Simulation summary

| Formula | Symmetry | Functional | Result |
|---|---|---|---|
| La2RuCu3 | Cm | DFT (r2SCAN) | field gradient Vzz (Ru) -8.06 ×10²¹ V/m²; field gradient's asymmetry (Ru) 0.13; quadrupole coupling size (Ru) 89.7 MHz; highest NQR line (Ru) 26.8 MHz |
| ScNbIr2Bi2 | Pmn21 | r2SCAN + spin-orbit coupling | valence spin splitting 0.00 meV; valence spin splitting coefficient α 0.29 eV Å; conduction spin splitting 10 meV; conduction spin splitting coefficient α 0.35 eV Å |